HSE06 hybrid DFT run on MoAl, slab model of the (100) surface, about 8 Å thick, with Si for the outermost Al finished: WF = 4.17 eV
WC run on orthorhombic Nb2Sn3 (Cmce), (010) facet, 10.1 Å film finished: WF = 4.60 eV
rMS-RPBEl run on MgPdGa (I4mm), (100) surface, 4.9 Å film finished: WF = 3.91 eV
PBEsol+D3 run on tetragonal SnTe3 (P4/nmm), (100) facet, 8.8 Å film (remark: doubtful: the cells may differ in a second way, such as a distortion that only some of them made, so their differences needn't come from the stated change) finished: WF = 4.36 eV
optB88-vdW run on Nb2Mo3Si10 (Fmmm), (010) surface, 8.0 Å film finished: WF = 4.36 eV
r2SCAN meta-GGA run on NbPtCu, slab model of the (11-20) surface, about 9 Å thick finished: WF = 4.70 eV
DFT-LDA run on orthorhombic Cr3C2 (Cmcm), (110) facet, 10.7 Å film finished: WF = 4.09 eV
DFT (PBEsol) run on orthorhombic Ca2Pt2Sn (Immm), (100) facet, 8.9 Å film finished: WF = 3.76 eV